* tetragonal N4NbTi2Zr (space group No. 99), Sn on the Ti site (Sn_Ti) (site 1 of 2), 1 out of 8: hybrid DFT (HSE06) substitution energy 6.71 eV
* orthorhombic BaPdSb2Zn (space group No. 67), Bi on the Sb site (Bi_Sb) (4-fold site), 1 out of 12: BEEF-vdW (remark: doubtful: it includes the strain energy of another functional's geometry) substitution energy 0.34 eV
* monoclinic InNa2O4Rh (space group No. 10), Pb on the Na site (Pb_Na) (site 1 of 2), 1 out of 8: r²SCAN+rVV10 substitution energy 3.47 eV
* cubic calcium pyroniobate (Ca2Nb2O7) (space group No. 227), Ba on the Nb site (Ba_Nb), 1 out of 8: DFT (r2SCAN) substitution energy 8.14 eV
* orthorhombic ordered In0.75Ga0.25As0.75Sb0.25 (space group No. 25), Si on the As site (Si_As) (next to 2 Ga and 2 In), 1 out of 12: r²SCAN+SOC (remark: doubtful: it includes the strain energy of another functional's geometry) substitution energy 1.40 eV
* MnNi6Sb (space group P-6m2), Ag substituting for Ni (site 2 of 2), 1 in 18: PET-OMat-S (machine-learned potential) (remark: not the ground state) substitution energy 1.04 eV
* Ga5Al3P6As2 (space group Cm), Pb substituting for Al (next to 3 As and 1 P), 1 in 6: r²SCAN+rVV10+SOC (remark: doubtful: it includes the strain energy of another functional's geometry) substitution energy 2.66 eV
* orthorhombic ordered LaGa0.5Al2.5 (space group No. 38), Si on the Ga site (Si_Ga), 1 out of 4: hybrid DFT (HSE06) (remark: doubtful) substitution energy 0.07 eV
* rhombohedral AuFeO6Sr2 (space group No. 148), Ca on the Sr site (Ca_Sr), 1 out of 6: DFT-PBEsol (remark: not the ground state; doubtful) substitution energy 0.05 eV
* γ-trititanium pentaoxide, N on the O site (N_O) (site 1 of 3), 1 out of 20: SevenNet-l3i5 (machine-learned potential) substitution energy 2.30 eV
* cubic GaSbTa6 (space group No. 200), Nb on the Ta site (Nb_Ta), 1 out of 24: DFT-PBEsol substitution energy -0.20 eV
* triclinic Cu5Rh2 (space group No. 2), Pt on the Cu site (Pt_Cu) (next to 8 Cu and 4 Rh), 1 out of 20: DFT (LDA) (remark: doubtful: it includes the strain energy of another functional's geometry) substitution energy -0.26 eV